Computed values

| Formula | System | Functional | Remark | Minimum energy thermochemically required for the reaction at 0 K [eV] |
|---|---|---|---|---|
| gas-phase ion-pair formation e⁻ + SiH2=NH → SiH2N⁺ (rearranged) + H⁻ + e⁻ | parent molecule: silanimine | B2GP-PLYP-D3(BJ)//ωB97X-D3(BJ) | not checked against measurements | 11.13 |
| gas-phase dissociative ionization e⁻ + TiMeCl → TiCl + CH3⁺ + 2 e⁻ | - | PBE0-D3(BJ)//ωB97X-D3(BJ) | not checked against measurements | 12.64 |
| gas-phase dissociative ionization e⁻ + GaMe2(StBu) → GaMe2⁺ + StBu + 2 e⁻ | - | ωB97M-V//ωB97X-D3(BJ) | not checked against measurements | 9.49 |
| gas-phase dissociative ionization e⁻ + AsH2(NHMe) → AsH(NHMe) + H⁺ + 2 e⁻ | - | r²SCAN-D4//ωB97X-D3(BJ) | not checked against measurements | 16.39 |
| the gas-phase dissociative ionization e⁻ + InMe(hfac) → In(hfac)⁺ + CH3 + 2 e⁻ | hfac: hexafluoroacetylacetonato | r²SCAN-D4//ωB97X-D3(BJ) | not checked against measurements | 9.65 |
| gas-phase dissociative ionization e⁻ + GeMe3(OMe) → GeMe2(OMe) + CH3⁺ + 2 e⁻ | - | r²SCAN-D4//ωB97X-D3(BJ) | not checked against measurements | 13.27 |
| gas-phase dissociative ionization e⁻ + OiPr → iPr⁺ + O + 2 e⁻ | parent molecule: isopropoxyl radical | ωB97M-V//ωB97X-D3(BJ) | not checked against measurements | 11.21 |
| gas-phase ion-pair formation e⁻ + SiH3(dmp) → SiH3⁻ + dmp⁺ (rearranged) + e⁻ | dmp: 3-dimethylaminopropyl | B2GP-PLYP-D3(BJ)//ωB97X-D3(BJ) | not checked against measurements | 7.26 |
| gas-phase DEA reaction SiF2Br + e⁻ → SiFBr + F⁻ | - | CCSD(T)//ωB97X-D3(BJ) | not checked against measurements | 1.25 |
| gas-phase dissociative electron attachment e⁻ + Ir(allyl)(CO)3 → Ir(CO)3 + allyl⁻ | - | ωB97M-V//ωB97X-D3(BJ) | not checked against measurements | 2.42 |
| the gas-phase ion-pair formation e⁻ + Si(CH2SiMe3)F3 → SiF3⁻ + CH2SiMe3⁺ (rearranged) + e⁻ | - | B2GP-PLYP-D3(BJ)//ωB97X-D3(BJ) | not checked against measurements | 8.51 |
| dissociative electron capture by Ge(OH) in the gas phase to form Ge⁻ and OH | - | PBE0-D3(BJ)//ωB97X-D3(BJ) | not checked against measurements | 2.83 |
| the gas-phase dissociative electron attachment e⁻ + Si(OMe)3(StBu) → Si(OMe)2(StBu) + OCH3⁻ | - | r²SCAN-D4//ωB97X-D3(BJ) | not checked against measurements | 3.42 |
| gas-phase DEA reaction CBrI2 + e⁻ → CI2 + Br⁻ | - | CCSD(T)//ωB97X-D3(BJ) | not checked against measurements | -0.90 |
| the gas-phase dissociative electron attachment e⁻ + Zr(NMe2)4 → Zr(NMe2)3⁻ + NMe2 | - | PBE0-D3(BJ)//ωB97X-D3(BJ) | not checked against measurements | 3.56 |
| the gas-phase ion-pair formation e⁻ + RhOBr2 → RhOBr⁺ + Br⁻ + e⁻ | - | ωB97M-V//ωB97X-D3(BJ) | not checked against measurements; a ground state's spin is unsure | 8.70 |
| the gas-phase dissociative ionization e⁻ + GaMe(SiMe3) → GaMe + SiMe3⁺ + 2 e⁻ | - | ωB97M-V//ωB97X-D3(BJ) | not checked against measurements | 7.27 |
| the gas-phase dissociative electron attachment e⁻ + MoCpCl2 → MoCpCl⁻ + Cl | - | B2GP-PLYP-D3(BJ)//ωB97X-D3(BJ) | not checked against measurements | 2.79 |
| reaction TaHF2(g) + e⁻ → TaHF⁻(g) + F(g) | - | CCSD(T)//ωB97X-D3(BJ) | not checked against measurements; a ground state's spin is unsure | 5.72 |
| gas-phase ion-pair formation e⁻ + SnH2(NMe2) → SnH(NMe2)⁺ + H⁻ + e⁻ | - | B2GP-PLYP-D3(BJ)//ωB97X-D3(BJ) | not checked against measurements | 8.61 |
| the gas-phase dissociative ionization e⁻ + MoCl(CO)2 → Mo(CO)2 + Cl⁺ + 2 e⁻ | - | CCSD(T)//ωB97X-D3(BJ) | not checked against measurements; a ground state's spin is unsure | 17.20 |
| gas-phase dissociative electron attachment e⁻ + GaMe2(OtBu) → GaMe2 + OtBu⁻ | - | B2GP-PLYP-D3(BJ)//ωB97X-D3(BJ) | not checked against measurements | 2.41 |
| the gas-phase dissociative electron attachment e⁻ + YH(OEt)2 → YH(OEt) + OEt⁻ | - | PBE0-D3(BJ)//ωB97X-D3(BJ) | not checked against measurements | 3.20 |
| the gas-phase dissociative ionization e⁻ + CoCl2Br → CoClBr⁺ + Cl + 2 e⁻ | - | B2GP-PLYP-D3(BJ)//ωB97X-D3(BJ) | not checked against measurements | 12.43 |